First-principles data

cubic aluminum antimonide (AlSb) in F-43m, Sb knock-on, bonded to 4 Al, 144-atom cell at 0 K, kicked about 3° off [-1-1-1], 3° from pointing at a bonded neighbour, on a line that passes 0.1 Å from the Al atom 2.7 Å ahead / r²SCAN molecular dynamics / greatest kinetic energy of any other atom (after a recoil of 14.3 eV) 6.5 eV / greatest kinetic energy of any other atom (after a recoil of 17.2 eV) 8.0 eV / greatest kinetic energy of any other atom (after a recoil of 20.6 eV) 9.9 eV / greatest kinetic energy of any other atom (after a recoil of 22.6 eV) 11.1 eV / greatest kinetic energy of any other atom (after a recoil of 24.8 eV) 12.5 eV